We ran PET-OMAD-S+D3(BJ) (machine-learned potential) on a Hg-for-Zn substitution in ZnCu2SiSTe3 in Cm (1/4 substitution) and found that its energy of substitution is 0.62 eV. When Ag substituting for Cu in LaCuO3 in R-3c (1 in 8) is calculated with r2SCAN+SOC, the energy of substitution is 2.16 eV. We ran PET-OMat-S (machine-learned potential) on a Ga-for-Mg substitution in ordered Mg0.5Zn0.5S in P-4m2 (1/8 substitution) and found that its energy of substitution is 2.16 eV. When a Fe-for-Al substitution in B8 AlAs (1/18 substitution) is calculated with rMS-RPBEl (remark: doubtful: it includes the strain energy of another functional's geometry), the energy of substitution is 0.96 eV. When a Pb-for-Ge substitution in PtCaGeSi2 in I4mm (1/9 substitution) is calculated with DFT-HSE06, the energy of substitution is 1.22 eV. We ran DFT-PBEsol on Ta substituting for Ti in karrooite (MgTi2O5) in Cmcm (1 in 12) and found that its energy of substitution is 1.04 eV. We ran DFT-HSE06 on a Hf-for-Nb substitution in cubic SnNb3 (1/24 substitution) (remark: doubtful: it includes the strain energy of another functional's geometry) and found that its energy of substitution is 0.15 eV. We ran rev-vdW-DF2 on a Sn-for-Hf substitution in HfTe5 in Cmcm (1/6 substitution) (remark: doubtful) and found that its energy of substitution is 3.25 eV. When Mn substituting for Ni (5-fold site) in HfTi2Ni2Si3 in Pm (1 in 8) is calculated with DFT (LDA) (remark: doubtful: it includes the strain energy of another functional's geometry), the energy of substitution is -0.08 eV. When In on a lattice site in Te in P3121 (1/27 substitution) is calculated with DFT-PBEsol, the energy of substitution is -0.18 eV. We ran DFT-r2SCAN on Mn substituting for Pt in PtAuCuIn in I-4m2 (1 in 8) and found that its energy of substitution is 0.72 eV. When Ga substituting for Zn in Mg4NiZn in Fmmm (1 in 4) is calculated with DFT-r2SCAN, the energy of substitution is -0.27 eV. We ran OFR2 on an As-for-Sb substitution in AlIn3P3Sb in Pm (1/4 substitution) (remark: doubtful: it includes the strain energy of another functional's geometry) and found that its energy of substitution is -0.72 eV. We ran vdW-DF2 on a Hg-for-Ga substitution in Ga2Ti3O in P4132 (1/8 substitution) (remark: doubtful: it includes the strain energy of another functional's geometry) and found that its energy of substitution is 0.76 eV. When Pt substituting for Co (next to 7 Si and 1 V) in VCo2Si3 in R3m (1 in 8) is calculated with DFT-HSE06, the energy of substitution is -1.25 eV. We ran DFT (LDA) on an As-for-S substitution (next to 3 Mo) in Mo3TiS2Se6 in Cm (1/4 substitution) (remark: doubtful: it includes the strain energy of another functional's geometry) and found that its energy of substitution is 2.06 eV. When a Ge-for-In substitution in SnInY4C2 in P-6m2 (1/4 substitution) is calculated with MACE-MPA-0 (machine-learned potential) (remark: doubtful), the energy of substitution is -0.24 eV. When a Cd-for-In substitution (site 3 of 3) in GaIn8Ca2 in Cmmm (1/24 substitution) is calculated with PET-MAD-S 1.6 (machine-learned potential), the energy of substitution is -0.03 eV. We ran optB88-vdW on a Sn-for-P substitution in rocksalt InP (1/27 substitution) (remark: doubtful: it includes the strain energy of another functional's geometry) and found that its energy of substitution is 0.39 eV. When a N-for-O substitution (3-fold site) in V2O5 in C2/m (1/20 substitution) is calculated with DFT-PBEsol, the energy of substitution is 4.65 eV. When a Lu-for-Y substitution (next to 2 As and 4 Se) in Y4AsSe3 in Pm-3m (1/16 substitution) is calculated with DFT-r2SCAN (remark: doubtful: it includes the strain energy of another functional's geometry), the energy of substitution is 0.42 eV. When Sb substituting for Fe in Co2FeAl in Fm-3m (1 in 8) is calculated with PET-OMat-S (machine-learned potential), the energy of substitution is 1.14 eV. When a P-for-Bi substitution in Sr2Ca2SbBiO in I4mm (1/5 substitution) is calculated with DFT-r2SCAN, the energy of substitution is -0.32 eV. When a Pb-for-Al substitution (site 1 of 2) in ordered Ga0.4Al0.6N in I-4m2 (1/15 substitution) is calculated with DFT-PBEsol, the energy of substitution is 6.14 eV. We ran r2SCAN+rVV10 on a P-for-S substitution in MoSTe in P63mc (1/8 substitution) (remark: doubtful: it includes the strain energy of another functional's geometry) and found that its energy of substitution is 1.57 eV. We ran PET-OMAD-S (machine-learned potential) on a Cl-for-Se substitution in La2CaSe4 in I-42d (1/16 substitution) and found that its energy of substitution is -0.62 eV. When an As-for-Se substitution (site 1 of 2) in ordered HgS0.25Se0.75 in Pmn21 (1/12 substitution) is calculated with DFT-r2SCAN, the energy of substitution is 1.34 eV. When an O-for-S substitution (6-fold site) in Nb3S4 in P63/m (1/16 substitution) is calculated with MS-B86bl (remark: doubtful: it includes the strain energy of another functional's geometry), the energy of substitution is -0.47 eV. We ran MACE-MPA-0 (machine-learned potential) on Zr substituting for Mo in Mo3Al2C in P4132 (1 in 12) and found that its energy of substitution is -0.74 eV. We ran MACE-MPA-0 (machine-learned potential) on a Ta-for-Mg substitution in α-Mg2C3 (1/16 substitution) and found that its energy of substitution is 0.35 eV. When a Cl-for-N substitution in rocksalt GaN in Fm-3m (1/27 substitution) is calculated with SevenNet-0 (machine-learned potential), the energy of substitution is 2.91 eV. When an Ag-for-Pt substitution in PtLa4 in I4/m (1/5 substitution) is calculated with DFT-PBEsol, the energy of substitution is 1.54 eV.